Calculated properties

Al6 As5 P1 [Cm, #8] / r2SCAN+D3(BJ) (remark: doubtful: it includes the strain energy of another functional's geometry) / heat of formation -0.62 eV atom⁻¹